First-principles data

Within MS-PBEl, neutral Va_Sb (site 3 of 3) in tetragonal Ca2RhNi3Sb4 [No. 115] (30-atom supercell) is found to have an electronic DOS in a window of about ±0.4 eV centered on the Fermi energy of 0.578 states/eV per atom.
Within MACE-MPA-0 (machine-learned potential), a trigonal SrGeTeO6(11-20) slab [No. 149] (10.2 Å slab) is found to have a surface energy γ of 1.07 J/m^2.
Within PBEsol, D019 Fe3Ga [No. 194] is found to have an electronic DOS in a window of about ±0.2 eV centered on the Fermi energy of 0.790 states/eV per atom, a spin polarization near the Fermi level of 14.08 % and a largest on-site spin moment of 2.163 μ_B. Experimentally, Fe3Ga (Fm-3m) has an ordered moment of 1.5 μB (for Fe, 298 K, site A).
hexagonal BaAuSn [No. 194] was studied in HSE06, where its electronic DOS in a window of about ±0.4 eV centered on the Fermi energy equals 0.730 states/eV per atom.
The (100) surface of LaIrSn3 [I4mm] (7.1 Å film) was studied in r2SCAN, where its average distance from each atom to its closest neighbor equals 2.744 Å, its height difference between the highest and lowest nuclei in the film equals 5.188 Å and its shortest interatomic distance equals 2.523 Å.
Within SevenNet-l3i5 (machine-learned potential), Li_Ce in tetragonal CeFe2P2 [No. 139] (substituted fraction x = 1/5) is found to have a substitution energy of 1.58 eV.
Within HSE06, an orthorhombic TiGe(001) slab [No. 63] (5.5 Å slab) is found to have an E_vac − EF of 4.04 eV.
A neutral Mg vacancy in MgMnSi [P4/nmm] (24-atom cell, from the pure elements) was studied in HSE06 (remark: doubtful: it includes the strain energy of another functional's geometry), where its ΔEf equals 1.87 eV.
Au_Pt in orthorhombic FePtPdNi5 [No. 38] (substituted fraction x = 1/4) was studied in r2SCAN (remark: doubtful: the average over energy may be far from the value at the Fermi level itself, and can even change the other way), where its spin polarization near the Fermi level equals -67.11 %.
an orthorhombic Hg2ZnS3(010) slab [No. 36] (3.5 Å slab) was studied in rMS-RPBEl, where its electron affinity (EA) equals 3.85 eV.
Within HSE06, monoclinic Ba2SrPbSe4 [No. 10] is found to have a calculated largest energy gap near the Fermi level of 2.878 eV and a calculated energy separation between the highest filled and lowest empty states of 2.878 eV.
Within LDA, Zn_Si in δ-FeAl3Si2 [No. 60] (substituted fraction x = 1/8) is found to have a substitution energy of 0.58 eV.
Within PBEsol, a rhombohedral BaMoF6(11-20) slab [No. 166] (7.5 Å slab) is found to have a largest on-site spin moment of 1.183 μ_B.
Pb_Ga in tetragonal Ti4Ru5Ga [No. 123] (substituted fraction x = 1/4) was studied in PET-MAD-S 1.6 (machine-learned potential), where its substitution energy equals 2.33 eV.
The (100) surface of Zr2PtGe2 [P4/mbm] (6.5 Å film) was studied in PBEsol, where its IP equals 3.81 eV.
tetragonal BSb (boron antimonide) [No. 136] was studied in LAK, where its mh* (harmonic average over directions) equals 0.277 mₑ.